r2SCAN gives TiTa2Al9 in Fmmm a formation enthalpy of -0.40 eV per atom. r2SCAN gives Ba2FeNbO6 in P4/mmm (started as P4/mmm) (remark: not the ground state) a formation enthalpy of -2.82 eV per atom. r2SCAN gives GeSi₁₁ in Cm (remark: doubtful: it includes the strain energy of another functional's geometry) a formation enthalpy of 0.00 eV per atom. LDA gives ordered Ge₀.₂₅Si₀.₇₅ in P2/m a formation enthalpy of 0.01 eV per atom. PBE+U predicts that Na3V3O8 in P-3m1 has a formation enthalpy of -2.37 eV per atom. PET-MAD-S 1.6 (machine-learned potential) predicts that KInF4 in I-4m2 has a formation enthalpy of -2.78 eV per atom. PBE predicts that Ga3AlN3P in P3m1 (remark: doubtful: it includes the strain energy of another functional's geometry) has a formation enthalpy of -0.32 eV per atom. PET-OMat-S (machine-learned potential) predicts that MoNb in R3̄m has a formation enthalpy of 0.27 eV per atom.